Q: What does r2SCAN ΔSCF give for a Zn atom (neighbours O at 1.90, 2.04 and 2.12 Å; H at 1.66 Å; nearest metal Ga at 2.79 Å; 1.66 Å from the defect) at an O vacancy holding one H (charge +1; as H on metal; the missing O was bonded to 1 In and 3 Zn; nearest metals Zn at 1.9 Å, Zn at 1.9 Å, Zn at 2.3 Å, In at 2.4 Å and Ga at 3.6 Å) in amorphous phase of InGaZnO4 (270 K/ps quench) (remark: not checked against measurements; a learned potential made the glass; without the cell's charged background, about 0.2 eV higher per unit of positive charge)?
A: The Zn 2p chemical shift in binding energy, referenced to the average of all Zn sites in the defect-free film is 0.87 eV.